At the HSE06-D3(BJ)//r²SCAN+rVV10 with a CCSD(T) cluster correction level, the etch step (*N)2(*NH)SiH + HF(g) + NH3(g) → (*N)2(*NH)SiF + H2(g) + NH3(g) (HF replacing H, with NH3 as the proton's relay) on (0001) β-Si3N4 bearing 6.0 Si-H bonds and 6.0 NH groups per nm² (1.50 nm² cell) (remark: not checked against measurements) shows a co-adsorption energy of both molecules before reaction (negative if bound) of -0.98 eV, a reaction energy (from the separated reactants to the separated products) of -1.52 eV, a reaction energy (from the separated reactants to the adsorbed products, before desorption) of -1.89 eV and a desorption energy of both gaseous products of 0.37 eV.
According to ωB97M-V//r²SCAN+rVV10 with a CCSD(T) cluster correction, the etch step (*O)3Si(OH) + HF(g) + HF(g) → (*O)3SiF + HF(g) + H2O(g) (HF replacing OH, with a second HF as the proton's relay) on a-SiO2 with 4.1 OH/nm² (at a site where one Si atom starts bonded to O at 1.59, O at 1.61, O at 1.64, O at 1.65 Å, 1.45 nm² cell) (remark: not checked against measurements; one patch of a glass that a learned potential made; one site of one small amorphous model; the surface is metastable, as it has a lower form) has a co-adsorption energy of both molecules before reaction (negative if bound) of -1.24 eV, a reaction energy (from the separated reactants to the separated products) of -0.19 eV, a reaction energy (from the separated reactants to the adsorbed products, before desorption) of -0.91 eV and a desorption energy of both gaseous products of 0.73 eV.
At the r²SCAN+rVV10 level, the etch step (*Ge)(*Si)(*SiH)Ge(OH) + H2O(g) + H2O(g) → (*Ge)(*Si)Ge(OH)2 + *SiH2 + H2O(g) (H2O breaking the Ge-Si dimer bond, with a second H2O as the proton's relay) on H-terminated Si0.5Ge0.5(100)-(2×1) with one H per dimer atom (at the Ge that starts bonded to O at 1.81, Si at 2.40, Si at 2.48 and Ge at 2.45 Å, whose 2.48 Å bond breaks, 1.22 nm² cell) (remark: not checked against measurements; one random arrangement of the alloy) shows a co-adsorption energy of both molecules before reaction (negative if bound) of -1.03 eV, a reaction energy (from the separated reactants to the separated products) of -0.40 eV, a reaction energy (from the separated reactants to the adsorbed products, before desorption) of -0.81 eV and a desorption energy of the gaseous product of 0.41 eV.
At the RPBE//r²SCAN+rVV10 level, the etch step (*Si)2(*SiH)SiF + HF(g) + H2O(g) → (*Si)(*SiH)SiF2 + *SiH + H2O(g) (HF breaking the Si-Si back bond, with H2O as the proton's relay; doped with P; P in place of a subsurface Si, two bonds from the site) on silicon (100) surface in the 2×1 reconstruction with one hydrogen atom at each end of every dimer (1.18 nm² cell) (remark: not checked against measurements; a state is metallic, and so sensitive to the k-mesh) shows a co-adsorption energy of both molecules before reaction (negative if bound) of -0.27 eV and a reaction energy (from the separated reactants to the separated products, at the best site found) of -0.36 eV.
At the rev-vdW-DF2//r²SCAN+rVV10 level, the etch step (*Ge)GeHF2 + HF(g) + H2O(g) → *GeH + GeHF3(g) + H2O(g) (HF breaking the last Ge-Ge back bond, with H2O as the proton's relay) on Ge(111), with one H on each top Ge atom (1.25 nm² cell) (remark: not checked against measurements) shows a co-adsorption energy of both molecules before reaction (negative if bound) of -0.89 eV, a reaction energy (from the separated reactants to the separated products) of 0.15 eV, a reaction energy (from the separated reactants to the adsorbed products, before desorption) of -0.20 eV and a desorption energy of both gaseous products of 0.36 eV.